DFT results

| Formula | Space group | Method | Shear modulus (Hill average) [GPa] | Young's modulus (Hill average) [GPa] | Highest zone-centre vibration of the computed cell [cm⁻¹] | Energy of mixing from ZnSiO3 and CdSiO3 in the C2/m structure [meV/atom] |
|---|---|---|---|---|---|---|
| ZnCdSi2O6 | Cm | MACE-MPA-0 (machine-learned potential) | 87.05 | 223.2 | 788.9 | 5.257 |